DFT results

ordered CdS0.75Se0.25 [C2/m] (under biaxial strain of -1% in the (001) plane) was studied in r2SCAN, where its lattice constant a equals 12.81 Å, its lattice constant b equals 3.864 Å, its lattice constant c equals 6.820 Å, its density equals 6.242 g/cm³, its mean distance to the nearest neighbour equals 2.714 Å and its shortest distance from Se to its first shell of neighbours equals 2.793 Å.
Within PBEsol, Cu2GaAlO4 [P-3m1] (uniaxially strained by -1% along [11-20]) is found to have a lattice constant a of 2.910 Å, a lattice constant c of 11.38 Å, a density of 5.761 g/cm³, a mean distance to the nearest neighbour of 1.873 Å, a shortest distance from O to its first shell of neighbours of 1.848 Å and a longest distance from O to its first shell of neighbours of 1.978 Å.